| compound | symmetry | case | functional | result | experiment |
|---|---|---|---|---|---|
| forsterite (Mg2SiO4) | Pnma | - | DFT (PBEsol) | calculated smallest direct gap 4.706 eV | band gap 8.7 eV (forsterite, 300 K, normal-incidence specular reflectance) |
| NiAgLiTe2 | C2/m | - | PBE+D2 | density of states within about 0.2 eV of the Fermi level 0.574 states/eV per atom | - |
| alpha-moly disilicide | - | -0.8% uniaxial strain along [110] | DFT (PBE) | mean transverse strain 0.109 % | - |
| Cu6InBi | Pmm2 | +3.6% biaxial strain in the (001) plane, other dimensions held | PBE+SOC | density of states within about 0.2 eV of the Fermi level 0.305 states/eV per atom | - |